Simulation summary

With TASK, we obtain for interstitial O near the interface of amorphous HfO2 on monolayer WSe2 (6.8 Å into the amorphous HfO2 from interface 2, bonded to 2 Hf + 1 O at charge 0, bonded to 3 Hf at charge -2) (remark: one site in one model; shallow levels aren't counted; its depth differs with its charge) a stable charge across the gap of monolayer WSe2 of -2 e.